Computed values

- trigonal tungsten silicide W$_{2}$Si (space group No. 162), ε$_{biax}$ = +2% in the (0001) plane: TASK density of electronic states g(E) within roughly 0.2 eV on either side of the Fermi level 0.380 states/eV per atom
- trigonal Na-Y-Zn-Ga compound NaYZn$_{2}$Ga$_{2}$ (space group No. 164): DFT-PBEsol atomic volume 19.8 Å3/atom
- rhombohedral chromium tungsten germanide Cr$_{3}$W$_{3}$Ge$_{2}$ (space group No. 155): DFT-HSE06 frequency of the lowest Γ-point optical mode (negative values denote imaginary frequencies) 127.7 1/cm
- BaLa2FeS5 (space group I4/mcm), spins alternating (101) planes: DFT-r2SCAN largest local magnetic moment (spin contribution) 3.265 μB, energy relative to the ferromagnetically initialized state 84.47 meV per Fe atom
- hexagonal Nb$_{3}$TiSi$_{2}$Sn$_{2}$ (space group No. 187): PET-OMat-S (machine-learned potential) formation energy from the elements -0.26 eV/atom
- LaSH (space group P-6m2): WC (remark: without LO-TO splitting) top zone-centre optical mode 1132 1/cm
- tetragonal platinum silicide Pt$_{2}$Si$_{3}$ (space group No. 116): DFT-r2SCAN lattice parameter a 5.970 Å, lattice parameter c 8.692 Å, volumetric mass density 10.17 g/cc, ⟨d$_{NN}$⟩ 2.471 Å
- monoclinic YScAlIn$_{3}$Te$_{6}$ (space group No. 5), C2-ordered, unlike-pair fraction 40%: DFT-PBEsol atomic volume 29.6 Å3/atom
- Sc2NiGa2 (space group Amm2): DFT-PBEsol formation energy from the elements -0.63 eV/atom
- tetragonal RbMg$_{4}$PAs$_{2}$ (space group No. 123), in the CsMg$_{4}$PAs$_{2}$ lattice: MACE-MPA-0 (machine-learned potential) VRH shear modulus G 8.83 GPa, polycrystalline Young's modulus (Hill) 22.27 GPa, elastic modulus C$_{11}$ 55.73 GPa, elastic modulus C$_{12}$ 9.25 GPa, elastic modulus C$_{13}$ -0.12 GPa, elastic modulus C$_{33}$ 24.36 GPa
- calcite-type InBO$_{3}$, -1% uniaxial deformation along [1-100]: DFT-r2SCAN E$_{strained}$ − E$_{unstrained}$ 0.834 meV/atom, uniaxial stress (tension positive) -2.360 GPa
- tetragonal Co-Pt-Ni compound Co$_{4}$PtNi$_{4}$ (space group No. 139), +2.4% uniaxial deformation along [100]: EAM (force field) atomic volume 11.3 Å3/atom
- monoclinic C$_{10}$H$_{8}$N$_{6}$ (space group No. 4): rVV10 (remark: doubtful) CBM effective mass 7.41 m₀
- orthorhombic Al$_{4}$NP$_{2}$Sb (space group No. 38), sheared by +1.5% between the [010] and [001] axes: DFT-PBEsol density of electronic states g(E) within roughly 0.2 eV on either side of the Fermi level 0.182 states/eV per atom, E$_{strained}$ − E$_{unstrained}$ 0.720 meV/atom, τ$_{shear}$ 0.806 GPa
- monoclinic TaMo$_{2}$S$_{3}$Se$_{3}$ (space group No. 8): rev-vdW-DF2 atomic volume 19.5 Å3/atom
- orthorhombic cesium scandium telluride CsScTe$_{2}$ (space group No. 40): DFT-PBEsol atomic volume 47.6 Å3/atom